DFT results

* α-quartz GeO2 (space group P3121), Al on Ge's site next to Si on Ge's site, charge -1, atom: Al with 4 O at 1.74 to 1.75 Å, part of the defect: HSE06 ΔSCF on r2SCAN geometries (remark: such values missed their lab check, which had only other elements) Al 2p core-level shift with respect to Al_Ge in the -1 charge state 0.04 eV
* gaseous Mo(CH3CH2O)Cl4: ωB97M-V//ωB97X-D3(BJ) spin multiplicity of the ground state 2
* m-hafnia, Ca–Cu defect pair (Ca(Hf)–Cu(i)), charge 0, spin 1/2, about C1 symmetry, nucleus: Cu with 4 O at 1.90 to 1.94 Å, 1 Ca at 2.52 Å and 1 Hf at 2.58 Å, part of the defect and with the most spin: PBEsol on HSE06 geometries (remark: not checked against measurements) nuclear quadrupole coupling constant e²qQ/h of ⁶³Cu 8.10 MHz
* P on Si's site with added H near the interface of Al2O3 on Si(001), 3.2 Å into the Si from interface 1, the upper (001) face of Si against Al2O3: DFT (r2SCAN) (remark: one site in one model; includes a wider rearrangement of the stack; the passivant doesn't stay bonded at the defect; not checked against measurements) passivation reaction energy referenced to molecular H2 (EF at Si mid-gap, negative = exothermic) 0.67 eV
* Ge4Se3S (space group P-1, No. 2), Cr substitutional on Ge (CrGe), an ordered alloy, on the 2i site with 1 S + 2 Se neighbours at a mean 2.53 Å: r2SCAN+rVV10 number of unpaired electrons in the +1 charge state 3, number of unpaired electrons in the 0 charge state 4, number of unpaired electrons in the -1 charge state 5, Cr local moment for q = +1 (PAW sphere) 2.97 Bohr magnetons, Cr local moment for q = 0 (PAW sphere) 3.37 Bohr magnetons, Cr local moment for q = -1 (PAW sphere) 3.57 Bohr magnetons
* a-Al2O3/a-In3GaZn2O8 stack, Zn atom (bonded to 4 O at 1.91 to 2.05 Å; 1.7 Å from the defect's centre; 5.2 Å into the amorphous In3GaZn2O8 from the interface) at an O vacancy (charge +2; 5.2 Å into the amorphous In3GaZn2O8 from the interface) in a stack: r2SCAN ΔSCF on HSE06 geometries (remark: atoms' shifts narrowly missed their lab check; one small model of the interface; includes a wider rearrangement of the stack) Zn 2p binding energy shift relative to the average inside the defect-free amorphous In3GaZn2O8 0.70 eV
* cubic gallium arsenide, S–H defect pair (S(As)–H(i)), net spin 0 μB at charge +2 and 1 μB at charge +1, in a metastable form at charge +1: hybrid DFT (HSE06) (remark: one charge is never the lowest (negative U); the pair isn't bound at some charges) offset ΔQ of the potential energy curve minima for charge states +2 and +1 3.04 amu^½ Å, ΔR_max between charge states +2 and +1 0.23 Å
* amorphous In-Zn mixed oxide with a molar In-to-Zn ratio of 1:1, In atom (neighbours O at 2.13, 2.14, 2.15, 2.15, 2.27 and 2.51 Å; nearest metal In at 3.24 Å; 2.68 Å from the defect) at interstitial H (charge +1; as a hydroxyl; nearest metals In at 2.6 Å, In at 2.7 Å, In at 2.7 Å, In at 2.8 Å and In at 2.9 Å): LAK on r2SCAN geometries (remark: such values missed their lab check, which had only other elements; a learned potential made the glass) ¹¹⁵In quadrupole coupling C_Q (eQV_zz/h) 224 MHz, electric field gradient asymmetry parameter 0.55
* SiO2 on polar 4H-SiC surfaces, C atom (bonded to 4 Si at 1.79 to 1.86 Å; 2.8 Å from the defect's centre; 1.6 Å into the 4H-SiC from the interface at the Si face (0001) of 4H-SiC) at interstitial H (charge 0; spin moment 1 μB; 1.2 Å into the amorphous SiO2 from the interface at the Si face (0001) of 4H-SiC) in a stack: hybrid DFT (HSE06) (remark: one small model of the interface) IAO partial charge on C in the ground state -1.09 e
* short-circuited W(110)/HfO2(001)/W(110) capacitor with a polar Pca2_1 film, 8 cation planes thick, bcc W strained to fit the film, abrupt single-domain model, polarization counted from cubic fluorite, with 1/2 H added for each outermost cation at its top interface: RPBE on r2SCAN+rVV10 geometries (remark: not checked against measurements) ΔΦBn (mean of top and bottom interfaces, up minus down polarization) -0.14 eV, areal energy difference ΔE/A (polarised up minus polarised down) -0.09 J/m²
* one C atom on free-standing graphene with a single C vacancy: HSE06-D3(BJ) on r2SCAN+rVV10 geometries (remark: barely checked against measurements) change in adsorption energy from the pristine sheet to the deepest site, negative if more strongly bound -15.10 eV
* β-Si3N4(0001) functionalized with NH2 at 6.0/nm² and NH at 6.0/nm², band of the symmetric N-H stretch of NH2 bonded to Si (one mode per cell) at the reacting site after the step N-H* + Hf(NEtMe)4 → N-Hf(NEtMe)3* + HNEtMe, 1.5 nm² cell: rev-vdW-DF2 (remark: the product may have lower forms) average interatomic distance in the bonds that stretch 1.023 Å
* wurtzite aluminum nitride, Ca–vacancy defect pair (CaAl–VAl), net spin 1 μB at charge -1 and 2 μB at charge -2, in a metastable form at charge -1: hybrid DFT (HSE06) (remark: may be a broken-symmetry spin state; the pair isn't bound at some charges) offset ΔQ of the potential energy curve minima for charge states -1 and -2 1.36 amu^½ Å, ΔR_max between charge states -1 and -2 0.12 Å
* reaction Rh(CH2CHCHCH2)(Cp)* → Rh(Cp)* + CH2CHCHCH2* on Rh(111) precovered with 12.7 H per nm², 1.57 nm² cell: harmonic transition-state theory on optB88-vdW//rev-vdW-DF2 (remark: the same calculation in rev-vdW-DF2 missed its lab check on clean surfaces' barriers; no saddle was found on the path; may be too fast, as any rise to the separated fragments isn't counted) log10 γ (reaction probability per gas-phase collision with the surface, no blocking by the layer, 300 °C) 0.0
* baddeleyite (zirconium dioxide), Os substitutional on Zr (OsZr), charge +3, spin 1/2, about C1 symmetry, nucleus: Os with 7 O at 1.82 to 2.20 Å, part of the defect and with the most spin: DD-PBE0 on HSE06 geometries (remark: transition-metal guests' couplings missed their lab check; the orbital term is left out, and may be large; the isotropic part lacks core polarization) dipolar hyperfine coupling constant T of ¹⁸⁹Os (A∥ = A_iso + 2T) 78.7 MHz
* W(110) (clean surface), surface W atom (bonded to 10 W, and to C of the adsorbate; level with the adsorbate-free surface's top heavy atom; one of 4 alike) beside reacted CF3 (split into CF (on W) and 2 × F (on W)), coverage 0.88 per nm²: r2SCAN on r2SCAN+rVV10 geometries (remark: other products may be lower) Bader effective charge of tungsten in the ground state 0.29 e, W Bader charge (core-hole state, incl. hole charge) -0.31 e, spread of initial-state W 4f7/2 binding-energy shifts over like sites (maximum minus minimum) 0.19 eV